Relaxed structures from a DFT study of these cases, among others:
- the reaction Fe(CH3)2* + F* + CH4(g) → Fe(CH3)3* + HF(g) at a top Fe atom (originally bonded to 5 F) on FeF3(01-12) at its fivefold site
- the reaction Fe(CH3)3* → Fe vacancy + Fe(CH3)3(g) at a top Fe atom (originally bonded to 5 F) on FeF3(01-12) at its fivefold site
- the reaction Fe* + 3 F* → Fe vacancy + FeF3(g) at a top Fe atom (originally bonded to 5 F) on FeF3(01-12) at its fivefold site
- the reaction Fe* + 3 F* + 3 CH4(g) → Fe vacancy + Fe(CH3)3(g) + 3 HF(g) at a top Fe atom (originally bonded to 5 F) on FeF3(01-12) at its fivefold site
- the vacancy left by removing a top Fe atom (originally bonded to 5 F) and 3 F on FeF3(01-12) at its fivefold site
- the etch reaction FeF3(s) + 3 CH4(g) → Fe(CH3)3(g) + 3 HF(g) of bulk FeF3 (R-3c)
- the reaction Fe(CH3)2* + F* + Al(CH3)3(g) → Fe(CH3)3* + AlF(CH3)2(g) at a top Fe atom (originally bonded to 5 F) on FeF3(01-12) at its fivefold site
- the reaction Fe* + 3 F* + 3 Al(CH3)3(g) → Fe vacancy + Fe(CH3)3(g) + 3 AlF(CH3)2(g) at a top Fe atom (originally bonded to 5 F) on FeF3(01-12) at its fivefold site

They can include metastable forms and reference structures, such as a clean host or a free molecule. Learned potentials proposed many of the starting structures, and made any amorphous part.

A slab (C3F87Fe30H9, net moment 1.9 μB), relaxed in r2SCAN+rVV10 with the first 35 atoms held:
129
Lattice="11.2976 0 0 0.6226 11.7388 0 0 0 30" pbc="T T F"
F 10.87 0.518 6
F 6.476 2.865 6
F 2.081 5.213 6
F 8.985 7.561 6
F 4.59 9.909 6
F 7.945 0.934 7.412
F 1.896 1.211 7.366
F 3.55 3.282 7.412
F 8.799 3.559 7.366
F 10.453 5.63 7.413
F 4.404 5.906 7.366
F 6.058 7.978 7.412
F 11.307 8.254 7.366
F 1.664 10.325 7.412
F 6.913 10.602 7.366
Fe 0.173 0.32 7.643
Fe 7.076 2.668 7.643
Fe 2.681 5.016 7.643
Fe 9.584 7.363 7.643
Fe 5.19 9.711 7.643
Fe 3.586 1.542 8.136
Fe 10.489 3.89 8.136
Fe 6.094 6.238 8.136
Fe 1.7 8.586 8.136
Fe 8.603 10.933 8.136
F 5.468 1.692 8.249
F 1.074 4.04 8.248
F 7.977 6.388 8.249
F 3.582 8.736 8.249
F 10.486 11.083 8.249
F 10.709 2.02 8.266
F 6.314 4.368 8.265
F 1.92 6.716 8.266
F 8.823 9.063 8.266
F 4.428 11.411 8.266
F 0.723 0.188 9.635
F 7.643 2.518 9.604
F 3.25 4.898 9.614
F 10.134 7.253 9.629
F 5.813 9.532 9.577
F 9.965 4.31 9.848
F 5.58 6.716 9.845
F 3.093 1.868 9.873
F 1.268 9.022 9.873
F 8.037 11.324 9.857
F 9.704 0.375 11.144
F 0.184 2.47 11.092
F 5.309 2.703 11.123
F 7.115 4.849 11.059
F 0.918 5.108 11.08
F 2.75 7.204 11.111
F 7.815 7.469 11.106
F 9.581 9.544 11.148
F 4.574 0.069 11.233
F 3.502 9.793 11.295
Fe 5.387 9.916 11.324
Fe 0.293 0.583 11.435
Fe 7.209 2.96 11.376
Fe 2.81 5.29 11.415
Fe 9.709 7.632 11.434
Fe 3.744 1.764 11.734
Fe 10.667 4.124 11.683
Fe 6.268 6.482 11.688
Fe 8.732 11.18 11.696
Fe 1.878 8.795 11.75
F 2.805 3.417 11.89
F 7.262 1.138 12.024
F 9.035 3.135 11.983
F 4.658 5.504 11.968
F 9.758 5.784 12
F 11.561 7.788 11.966
F 1.023 10.481 12.005
F 2.119 0.794 12.059
F 5.407 8.196 12.132
F 7.07 10.228 12.134
F 6.723 3.464 13.234
F 11.11 0.936 13.335
F 2.388 5.747 13.275
F 9.219 8.065 13.291
F 11.323 3.916 13.417
F 4.354 1.477 13.517
F 6.897 6.421 13.531
F 2.496 8.696 13.569
F 9.158 11.075 13.569
F 3.995 3.932 14.04
F 11.38 9.17 14.245
H 4.394 10.956 14.387
F 9.025 4.21 14.601
F 10.877 6.312 14.585
F 2.12 1.915 14.825
F 8.374 1.609 14.944
Fe 7.445 3.243 14.934
Fe 3.089 5.342 15.019
Fe 10.017 7.963 15.023
Fe 0.485 0.93 15.099
F 4.786 6.222 15.089
H 4.654 9.306 15.1
F 1.979 10.936 15.112
Fe 3.975 2.396 15.236
C 4.797 10.379 15.223
Fe 10.838 4.473 15.294
Fe 1.644 8.813 15.332
Fe 6.658 6.576 15.415
H 5.835 10.624 15.437
Fe 9.089 11.431 15.425
F 5.876 2.403 15.568
F 1.423 4.618 15.565
F 2.395 7.054 15.578
F 10.989 2.537 15.709
F 8.533 6.936 15.653
F 9.135 9.537 15.705
F 10.877 11.705 15.925
F 6.89 4.777 15.974
F 3.671 3.955 16.37
F 11.409 8.169 16.386
F 3.885 1.04 16.505
F 6.233 7.926 16.477
F 7.722 11.645 16.529
Fe 3.667 10.973 16.796
F 10.263 4.911 16.913
F 2.593 9.312 16.86
H 1.333 1.272 17.278
C 1.603 0.325 17.767
H 5.269 9.38 17.875
H 1.347 11.444 17.948
C 4.976 10.392 18.143
H 5.799 11.101 18.084
H 2.062 0.621 18.713
H 4.41 10.449 19.073

A slab (C3F87Fe30H9, net moment 2 μB), relaxed in r2SCAN+rVV10 with the first 35 atoms held:
129
Lattice="11.2976 0 0 0.6226 11.7388 0 0 0 30" pbc="T T F"
F 10.87 0.518 6
F 6.476 2.865 6
F 2.081 5.213 6
F 8.985 7.561 6
F 4.59 9.909 6
F 7.945 0.934 7.412
F 1.896 1.211 7.366
F 3.55 3.282 7.412
F 8.799 3.559 7.366
F 10.453 5.63 7.413
F 4.404 5.906 7.366
F 6.058 7.978 7.412
F 11.307 8.254 7.366
F 1.664 10.325 7.412
F 6.913 10.602 7.366
Fe 0.173 0.32 7.643
Fe 7.076 2.668 7.643
Fe 2.681 5.016 7.643
Fe 9.584 7.363 7.643
Fe 5.19 9.711 7.643
Fe 3.586 1.542 8.136
Fe 10.489 3.89 8.136
Fe 6.094 6.238 8.136
Fe 1.7 8.586 8.136
Fe 8.603 10.933 8.136
F 5.468 1.692 8.249
F 1.074 4.04 8.248
F 7.977 6.388 8.249
F 3.582 8.736 8.249
F 10.486 11.083 8.249
F 10.709 2.02 8.266
F 6.314 4.368 8.265
F 1.92 6.716 8.266
F 8.823 9.063 8.266
F 4.428 11.411 8.266
F 0.74 0.184 9.62
F 7.638 2.519 9.607
F 3.252 4.899 9.613
F 10.127 7.25 9.632
F 5.799 9.544 9.592
F 9.964 4.314 9.848
F 5.584 6.712 9.848
F 3.095 1.854 9.877
F 1.257 9.028 9.868
F 8.032 11.325 9.853
F 9.705 0.374 11.1
F 0.184 2.476 11.078
F 5.307 2.694 11.127
F 7.117 4.847 11.064
F 0.917 5.109 11.079
F 2.755 7.206 11.106
F 7.818 7.467 11.124
F 9.592 9.542 11.146
F 4.571 0.066 11.259
F 3.5 9.798 11.265
Fe 0.29 0.586 11.404
Fe 7.207 2.958 11.382
Fe 2.81 5.294 11.414
Fe 9.715 7.633 11.442
Fe 5.385 9.917 11.351
Fe 3.739 1.764 11.742
Fe 10.667 4.126 11.684
Fe 6.268 6.478 11.691
Fe 1.88 8.802 11.735
Fe 8.74 11.179 11.684
F 2.802 3.418 11.877
F 11.572 7.778 11.948
F 7.27 1.134 12.027
F 9.035 3.135 11.985
F 4.659 5.497 11.976
F 9.763 5.786 12.012
F 1.026 10.493 11.997
F 2.1 0.808 12.073
F 5.4 8.189 12.132
F 7.09 10.214 12.118
F 6.709 3.466 13.234
F 11.051 0.956 13.292
F 2.388 5.741 13.274
F 9.244 8.067 13.305
F 11.323 3.927 13.422
F 4.337 1.478 13.525
F 6.892 6.424 13.54
F 2.546 8.731 13.543
F 9.185 11.069 13.557
F 3.938 3.894 14.056
F 11.422 9.132 14.195
H 4.28 10.859 14.282
F 9.024 4.228 14.595
F 10.889 6.329 14.649
H 5.047 9.306 14.802
F 8.37 1.622 14.886
F 2.099 1.887 14.874
Fe 7.438 3.255 14.937
H 5.983 10.852 14.87
Fe 0.448 0.935 15.028
Fe 3.074 5.331 15.026
Fe 10.06 7.998 15.035
C 5 10.385 14.953
F 4.788 6.173 15.11
F 1.85 10.933 15.151
Fe 3.968 2.36 15.262
Fe 10.827 4.471 15.305
Fe 1.72 8.868 15.3
Fe 6.666 6.575 15.424
Fe 9.098 11.463 15.405
F 2.364 7.051 15.54
F 5.862 2.409 15.587
F 1.414 4.61 15.585
F 10.988 2.533 15.702
F 8.534 6.997 15.657
F 9.181 9.573 15.72
F 10.238 0.036 15.957
F 6.912 4.785 15.997
F 3.885 0.904 16.436
F 3.655 3.908 16.389
F 11.497 8.294 16.391
F 6.186 7.901 16.493
F 7.74 11.698 16.512
F 3 9.275 16.624
F 10.241 4.883 16.929
Fe 4.325 10.688 16.867
H 6.487 9.872 17.595
H 2.245 11.721 17.726
C 5.708 10.324 18.206
C 3.105 11.395 18.318
H 6.011 11.276 18.634
H 2.943 0.489 18.841
H 5.298 9.635 18.941
H 2.832 10.575 18.978

A slab (C3F87Fe30H9, net moment 1.9 μB), relaxed in r2SCAN+rVV10 with the first 35 atoms held:
129
Lattice="11.2976 0 0 0.6226 11.7388 0 0 0 30" pbc="T T F"
F 10.87 0.518 6
F 6.476 2.865 6
F 2.081 5.213 6
F 8.985 7.561 6
F 4.59 9.909 6
F 7.945 0.934 7.412
F 1.896 1.211 7.366
F 3.55 3.282 7.412
F 8.799 3.559 7.366
F 10.453 5.63 7.413
F 4.404 5.906 7.366
F 6.058 7.978 7.412
F 11.307 8.254 7.366
F 1.664 10.325 7.412
F 6.913 10.602 7.366
Fe 0.173 0.32 7.643
Fe 7.076 2.668 7.643
Fe 2.681 5.016 7.643
Fe 9.584 7.363 7.643
Fe 5.19 9.711 7.643
Fe 3.586 1.542 8.136
Fe 10.489 3.89 8.136
Fe 6.094 6.238 8.136
Fe 1.7 8.586 8.136
Fe 8.603 10.933 8.136
F 5.468 1.692 8.249
F 1.074 4.04 8.248
F 7.977 6.388 8.249
F 3.582 8.736 8.249
F 10.486 11.083 8.249
F 10.709 2.02 8.266
F 6.314 4.368 8.265
F 1.92 6.716 8.266
F 8.823 9.063 8.266
F 4.428 11.411 8.266
F 0.738 0.184 9.617
F 7.638 2.516 9.609
F 3.239 4.901 9.63
F 10.118 7.256 9.641
F 5.835 9.523 9.564
F 5.563 6.722 9.836
F 3.077 1.877 9.869
F 9.985 4.317 9.856
F 1.267 9.026 9.87
F 8.037 11.311 9.859
F 7.115 4.838 11.042
F 9.698 0.365 11.106
F 0.185 2.478 11.082
F 5.306 2.692 11.121
F 0.927 5.107 11.125
F 2.761 7.2 11.134
F 7.825 7.468 11.131
F 4.557 0.062 11.211
F 9.585 9.539 11.189
F 3.505 9.789 11.211
Fe 5.387 9.908 11.304
Fe 0.28 0.586 11.397
Fe 7.206 2.956 11.388
Fe 2.818 5.291 11.442
Fe 9.722 7.629 11.461
Fe 3.735 1.756 11.721
Fe 10.669 4.121 11.704
Fe 6.266 6.476 11.656
Fe 1.889 8.808 11.745
Fe 8.726 11.177 11.705
F 2.82 3.418 11.916
F 11.586 7.769 11.93
F 7.264 1.134 12.027
F 9.036 3.135 11.988
F 4.67 5.485 11.976
F 9.764 5.781 12.029
F 1.026 10.499 12.001
F 2.089 0.812 12.061
F 5.412 8.189 12.119
F 7.056 10.235 12.136
F 11.017 0.993 13.279
F 6.71 3.443 13.251
F 2.445 5.74 13.326
F 9.26 8.05 13.342
F 11.327 3.934 13.45
F 4.337 1.453 13.496
F 6.903 6.311 13.491
F 2.63 8.788 13.52
F 9.144 11.093 13.597
F 3.986 3.897 14.119
F 11.492 9.054 14.161
F 9.033 4.19 14.615
F 10.89 6.331 14.701
F 2.048 1.89 14.885
Fe 0.39 0.955 15.014
F 8.279 1.636 14.999
Fe 7.391 3.307 14.981
Fe 3.105 5.316 15.086
Fe 10.117 8.024 15.063
F 1.762 10.966 15.079
Fe 3.95 2.277 15.239
Fe 10.825 4.478 15.334
Fe 6.7 6.685 15.316
Fe 1.822 8.924 15.291
F 4.831 6.105 15.363
Fe 9.025 11.47 15.444
F 1.415 4.667 15.631
F 2.47 7.097 15.578
F 6.222 8.362 15.616
F 5.832 2.44 15.669
F 10.984 2.549 15.746
F 8.553 7.048 15.727
F 9.27 9.595 15.762
F 10.178 0.088 15.966
F 6.972 4.882 15.988
F 3.879 0.533 16.073
F 3.573 3.742 16.438
F 11.601 8.374 16.402
F 3.235 9.536 16.451
F 7.637 11.578 16.544
F 10.244 4.876 16.966
Fe 4.057 11.006 17.456
H 6.268 9.894 17.733
H 1.563 10.833 17.849
H 1.459 0.828 17.946
H 4.899 8.736 17.951
C 5.338 9.682 18.262
C 2.278 11.541 18.268
H 5.316 0.547 18.421
H 3.776 1.479 18.531
C 4.273 0.532 18.738
H 5.441 9.77 19.338
H 2.304 11.489 19.353
H 4.155 0.229 19.772

A slab (C3F87Fe30H9, net moment 2.4 μB), relaxed in r2SCAN+rVV10 with the first 35 atoms held:
129
Lattice="11.2976 0 0 0.6226 11.7388 0 0 0 30" pbc="T T F"
F 10.87 0.518 6
F 6.476 2.865 6
F 2.081 5.213 6
F 8.985 7.561 6
F 4.59 9.909 6
F 7.945 0.934 7.412
F 1.896 1.211 7.366
F 3.55 3.282 7.412
F 8.799 3.559 7.366
F 10.453 5.63 7.413
F 4.404 5.906 7.366
F 6.058 7.978 7.412
F 11.307 8.254 7.366
F 1.664 10.325 7.412
F 6.913 10.602 7.366
Fe 0.173 0.32 7.643
Fe 7.076 2.668 7.643
Fe 2.681 5.016 7.643
Fe 9.584 7.363 7.643
Fe 5.19 9.711 7.643
Fe 3.586 1.542 8.136
Fe 10.489 3.89 8.136
Fe 6.094 6.238 8.136
Fe 1.7 8.586 8.136
Fe 8.603 10.933 8.136
F 5.468 1.692 8.249
F 1.074 4.04 8.248
F 7.977 6.388 8.249
F 3.582 8.736 8.249
F 10.486 11.083 8.249
F 10.709 2.02 8.266
F 6.314 4.368 8.265
F 1.92 6.716 8.266
F 8.823 9.063 8.266
F 4.428 11.411 8.266
F 0.73 0.177 9.632
F 7.68 2.541 9.607
F 3.284 4.854 9.602
F 10.173 7.224 9.614
F 5.724 9.594 9.637
F 3.03 2.002 9.839
F 5.566 6.665 9.849
F 1.112 8.998 9.838
F 8.076 11.396 9.842
F 10.003 4.294 9.874
F 4.623 0.178 10.975
F 5.337 2.751 11.037
F 2.705 7.15 11.034
F 3.397 9.744 10.96
F 9.72 0.365 11.131
F 7.125 4.871 11.054
F 0.964 5.026 11.098
F 7.859 7.444 11.078
F 9.626 9.555 11.08
F 0.192 2.471 11.153
Fe 0.315 0.568 11.426
Fe 7.213 2.973 11.37
Fe 2.853 5.258 11.377
Fe 9.741 7.654 11.39
Fe 5.269 10.019 11.493
Fe 3.784 1.742 11.629
Fe 1.899 8.804 11.619
Fe 10.678 4.124 11.735
Fe 6.279 6.505 11.667
Fe 8.735 11.178 11.659
F 2.152 0.795 12
F 7.296 1.149 12.019
F 9.023 3.193 12.047
F 4.67 5.496 12.018
F 9.829 5.825 12.028
F 11.564 7.857 12.027
F 5.396 8.135 12.023
F 7.156 10.203 12.002
F 2.975 3.447 12.058
F 1.042 10.472 12.057
F 6.669 3.477 13.212
F 2.314 5.744 13.226
F 4.706 10.474 13.153
F 11.103 0.953 13.302
F 9.271 8.154 13.259
F 4.507 1.581 13.414
F 2.531 8.6 13.405
F 11.273 3.98 13.52
F 6.971 6.423 13.454
F 9.26 11.021 13.507
F 2.187 2.047 14.502
F 4.637 6.613 14.659
F 8.377 1.61 14.76
F 10.869 6.318 14.812
Fe 7.393 3.271 14.921
Fe 0.634 1.019 14.993
F 9.063 4.141 14.954
Fe 2.977 5.712 14.95
Fe 9.943 7.968 14.984
Fe 4.005 2.194 15.139
F 3.991 4.087 15.112
F 2.178 11.101 15.144
F 11.657 8.864 15.197
Fe 2.286 9.133 15.224
Fe 6.489 6.766 15.299
Fe 9.251 11.529 15.344
Fe 10.925 4.466 15.462
F 6.327 8.722 15.513
F 5.892 2.284 15.598
F 1.548 4.696 15.693
F 6.666 4.889 15.695
F 8.394 7.073 15.715
F 9.274 9.627 15.717
F 10.403 0.05 15.847
F 11.212 2.556 15.83
F 2.347 7.225 15.844
F 3.796 9.282 16.381
F 7.46 0.018 16.675
F 3.51 1.415 16.663
H 5.815 11.202 16.777
F 10.482 4.921 17.128
F 5.628 6.971 17.063
Fe 5.521 8.947 17.272
H 7.835 9.709 17.558
C 5.439 10.856 17.744
H 4.382 11.06 17.871
H 7.596 7.974 18.052
C 7.286 9.01 18.184
H 6.061 11.194 18.56
H 3.699 8.362 18.71
C 4.719 8.546 19.048
H 7.245 9.314 19.222
H 5.218 7.637 19.366
H 4.788 9.352 19.767

A slab (C3F87Fe30H9, net moment 2.2 μB), relaxed in r2SCAN+rVV10 with the first 35 atoms held:
129
Lattice="11.2976 0 0 0.6226 11.7388 0 0 0 30" pbc="T T F"
F 10.87 0.518 6
F 6.476 2.865 6
F 2.081 5.213 6
F 8.985 7.561 6
F 4.59 9.909 6
F 7.945 0.934 7.412
F 1.896 1.211 7.366
F 3.55 3.282 7.412
F 8.799 3.559 7.366
F 10.453 5.63 7.413
F 4.404 5.906 7.366
F 6.058 7.978 7.412
F 11.307 8.254 7.366
F 1.664 10.325 7.412
F 6.913 10.602 7.366
Fe 0.173 0.32 7.643
Fe 7.076 2.668 7.643
Fe 2.681 5.016 7.643
Fe 9.584 7.363 7.643
Fe 5.19 9.711 7.643
Fe 3.586 1.542 8.136
Fe 10.489 3.89 8.136
Fe 6.094 6.238 8.136
Fe 1.7 8.586 8.136
Fe 8.603 10.933 8.136
F 5.468 1.692 8.249
F 1.074 4.04 8.248
F 7.977 6.388 8.249
F 3.582 8.736 8.249
F 10.486 11.083 8.249
F 10.709 2.02 8.266
F 6.314 4.368 8.265
F 1.92 6.716 8.266
F 8.823 9.063 8.266
F 4.428 11.411 8.266
F 0.738 0.189 9.619
F 7.672 2.496 9.588
F 3.27 4.874 9.611
F 10.128 7.267 9.644
F 5.806 9.53 9.578
F 5.517 6.714 9.825
F 3.053 1.924 9.857
F 9.992 4.316 9.858
F 1.298 9.017 9.884
F 8.065 11.305 9.872
F 7.113 4.83 10.959
F 9.709 0.389 11.135
F 0.201 2.488 11.095
F 5.323 2.686 11.067
F 0.953 5.083 11.09
F 7.824 7.462 11.069
F 4.57 0.063 11.225
F 2.762 7.194 11.15
F 9.593 9.544 11.212
Fe 7.219 2.957 11.348
F 3.511 9.779 11.345
Fe 5.402 9.903 11.34
Fe 0.295 0.589 11.404
Fe 2.839 5.287 11.394
Fe 9.707 7.634 11.463
Fe 6.276 6.461 11.613
Fe 3.746 1.765 11.685
Fe 10.683 4.128 11.709
Fe 8.745 11.188 11.732
Fe 1.875 8.803 11.783
F 7.266 1.149 12.028
F 9.042 3.147 11.991
F 2.918 3.464 12.035
F 4.673 5.481 12.009
F 9.773 5.785 12.015
F 11.564 7.781 11.964
F 1.015 10.504 12.007
F 2.103 0.827 12.055
F 5.448 8.162 12.119
F 7.079 10.243 12.156
F 6.692 3.484 13.178
F 11.099 1.055 13.305
F 2.399 5.706 13.286
F 9.158 8.011 13.332
F 6.95 6.206 13.41
F 4.261 1.554 13.512
F 11.373 4.014 13.456
F 2.454 8.683 13.596
F 9.203 11.155 13.597
F 11.297 9.13 14.222
F 9.045 4.279 14.55
F 10.814 6.363 14.768
Fe 7.442 3.338 14.88
F 1.758 10.909 14.881
Fe 2.948 5.499 15.042
Fe 0.38 0.882 15.056
F 8.41 1.736 15.069
F 3.722 3.74 15.149
Fe 9.934 8.058 15.094
F 4.711 6.177 15.249
Fe 6.619 6.678 15.188
F 6.178 8.396 15.2
Fe 10.819 4.503 15.345
F 2.148 1.515 15.429
Fe 4.068 1.853 15.395
F 5.947 2.32 15.444
Fe 1.602 8.974 15.379
Fe 8.965 11.532 15.456
F 2.264 7.151 15.634
F 11.045 2.562 15.65
F 5.075 11.673 15.713
F 1.411 4.683 15.786
F 8.421 7.032 15.78
F 8.996 9.608 15.764
F 6.846 4.861 15.874
F 10.217 0.037 15.966
F 11.325 8.366 16.447
F 6.945 0.067 16.714
F 2.595 9.46 16.797
F 10.149 4.765 16.972
H 4.964 9.347 17.232
H 6.765 9.568 17.18
F 4.351 1.78 17.319
Fe 5.704 11.656 17.543
C 5.849 9.71 17.753
H 3.374 11.203 17.778
C 4.044 11.412 18.614
H 5.918 9.371 18.78
H 3.274 0.651 19.062
H 7.59 11.464 19.146
H 6.126 1.327 19.157
C 6.019 0.245 19.252
H 4.059 10.6 19.328
H 6.098 11.694 20.142
